Task: estimate the PBEsol result for CoFe (0 1 0) (Cmmm) (d_slab = 10.0 Å).
Answer: magnetization M 2.18 Bohr magnetons per atom

Q: What does LDA give for FeCoNi2 (Pmmm)?
A: The magnetization M is 1.35 Bohr magnetons per atom.